- MnP-type PtGe (Pnma), +1.5% biaxial strain in the (100) plane: HSE06 mean density of states in a window of roughly ±0.2 eV centred on E_F 0.201 states/eV per atom, strain energy per atom 5.219 meV/atom, average of the two in-plane principal stresses (tension taken as positive) 3.471 GPa
- AlHfPd2 (P4/mmm), on the lattice of MgHfPd2: r2SCAN mean density of states in a window of roughly ±0.2 eV centred on E_F 0.633 states/eV per atom, ⟨v_F⟩ 5.335 10⁵ m/s, polarization-averaged intraband plasma energy 5.653 eV, ab-plane unscreened plasma frequency 5.719 eV, Drude plasma energy ħω_p along the c axis 5.517 eV, ⟨ρλ⟩ (orientational average) 9.486 10⁻¹⁶ Ω m²
- HfPd (Pmma): LDA mean density of states in a window of roughly ±0.2 eV centred on E_F 0.898 states/eV per atom, ⟨v_F⟩ 3.917 10⁵ m/s
- zirconium copper germanide (Zr2CuGe) (P4/mmm): HSEsol mean density of states in a window of roughly ±0.2 eV centred on E_F 0.557 states/eV per atom, ⟨v_F⟩ 3.736 10⁵ m/s